Simulation summary

Cl diffusion along the Σ11 [1-10] symmetric tilt boundary with a (113) boundary plane in fcc Cu; RPBE (remark: the same calculation in r2SCAN missed its lab check); vacancy-mediated migration barrier of substitutional Cl on Cu sites along [1-10], as an Cl–vacancy pair: 0.89 eV; vacancy-mediated migration barrier of substitutional Cl on Cu sites along [33-2], as an Cl–vacancy pair: 1.09 eV; migration activation energy E_m of interstitial(cy) Cl parallel to [1-10]: 0.35 eV; migration activation energy E_m of interstitial(cy) Cl parallel to [33-2]: 0.82 eV